When GaAl2In2BP6 [Cm] is calculated with r²SCAN+rVV10 (remark: doubtful: it includes the strain energy of another functional's geometry), the enthalpy of mixing ΔH_mix from the Cm end members GaAl4BP6 and GaIn4BP6 is -7.028 meV atom⁻¹.